Simulation summary

Within r2SCAN meta-GGA, the (111) As1 Cd1 Pd1 surface (F-43m, no. 216) is found to have a surface energy γ of 0.8 J/m^2.
Within r2SCAN meta-GGA, the (100) Bi4 O11 Pb1 Ta2 Te1 surface (Ima2, no. 46) is found to have a surface energy γ of 0.4 J/m^2.
the (100) As2 Ge4 Ni1 surface (Pnma, no. 62) (without spin polarization) was studied in r2SCAN meta-GGA, where its surface energy γ equals 0.6 J/m^2.
the (110) Nb5 Se4 surface (I4/m, no. 87) was studied in r2SCAN meta-GGA, where its surface energy γ equals 0.6 J/m^2.
Within r2SCAN meta-GGA, the (001) Al1 Ba1 O6 Ti1 Y1 surface (Cm, no. 8) is found to have a surface energy γ of 1.3 J/m^2.
the (101) Ba1 Li2 S4 Si1 surface (I-42m, no. 121) was studied in r2SCAN meta-GGA, where its surface energy γ equals 0.6 J/m^2.
the (0001) Mo1 S8 W3 surface (P-6m2, no. 187) was studied in r2SCAN+rVV10, where its surface energy γ equals 0.2 J/m^2.
Within r2SCAN meta-GGA, the (10-11) surface of Ca2Cu3Zn8Al6 (R-3m) is found to have a surface energy γ of 1.1 J/m^2.
Within r2SCAN+rVV10, the (111) Pt1 Se1 Sn1 surface (P2_13, no. 198) (remark: may be polar) is found to have a surface energy γ of 1.2 J/m^2.
the (11-23) Ir4 Os1 Pt1 Sb6 Ta3 Y3 surface (P-62m, no. 189) was studied in r2SCAN meta-GGA, where its surface energy γ equals 1.1 J/m^2.
the (110) Co1 Fe1 Pt1 surface (I4mm, no. 107) was studied in r2SCAN meta-GGA, where its surface energy γ equals 2.1 J/m^2.
the (001) Ag2 Br2 Ca1 O2 surface (C2/m, no. 12) was studied in r2SCAN+rVV10, where its surface energy γ equals 0.3 J/m^2.
the (001) Ag1 K2 Li1 Se1 Te1 surface (P4/nmm, no. 129) was studied in r2SCAN meta-GGA, where its surface energy γ equals 0.2 J/m^2.
Within r2SCAN meta-GGA, the (111) C1 Ru3 V1 surface (Pm-3m, no. 221) is found to have a surface energy γ of 2.2 J/m^2.
the (101) Al4 Cu12 Ge3 S20 Si1 surface (P1, no. 1) was studied in r2SCAN meta-GGA (remark: may be polar), where its surface energy γ equals 0.6 J/m^2.
Within r2SCAN meta-GGA, the (10-10) surface of LuMn3B2 (P6/mmm) is found to have a surface energy γ of 2.2 J/m^2.
Within r2SCAN meta-GGA, the (001) Ag2 Be17 S18 surface (P-4m2, no. 115) is found to have a surface energy γ of 0.8 J/m^2.
the (107) Mo5 Re4 Ti2 W3 surface (P4/mmm, no. 123) was studied in DFT (PBEsol), where its surface energy γ equals 3.3 J/m^2.
the (01-11) O6 Pt2 Ti1 surface (P321, no. 150) was studied in r2SCAN+U (remark: may be polar), where its surface energy γ equals 1.6 J/m^2.
The (01-13) surface of HfAlCN (P3m1) was studied in r2SCAN meta-GGA (remark: may be polar), where its surface energy γ equals 2.2 J/m^2.
The (110) surface of HgZnBe2S4 (I-42m) was studied in r2SCAN meta-GGA, where its surface energy γ equals 0.5 J/m^2.
Within r2SCAN meta-GGA, the (10-10) Ga4 H1 N4 Na1 surface (P3m1, no. 156) (remark: may be polar) is found to have a surface energy γ of 1.6 J/m^2.
the (120) Cd1 Mn1 O3 surface (Pnma, no. 62) was studied in r2SCAN+U, where its surface energy γ equals 1.3 J/m^2.
Within DFT (PBEsol), the (10-17) C1 Nb2 Rh1 surface (R-3m, no. 166) is found to have a surface energy γ of 2.2 J/m^2.